CaZn2As2 (P-3m1, no. 164), elements: Ca and Zn; r²SCANh; lowest Ca–Zn antisite pair formation energy 2.76 eV
SrAlSiN3 (Cc, no. 9); r2SCAN; bulk modulus B0 172 GPa
D019 ZrNi3(10-11) (P63/mmc, no. 194), non-spin-polarized; PBEsol; work function φ 4.45 eV
DyRhBi(11-21) (P-62m, no. 189); the study of adsorption in BEEF-vdW (on RPBE's structures); standard deviation of the hydrogen adsorption energy over the BEEF-vdW ensemble 0.06 eV; BEEF-vdW ensemble standard deviation of the OOH adsorption energy 0.33 eV; BEEF-vdW ensemble uncertainty in the adsorption energy difference between H and OOH 0.31 eV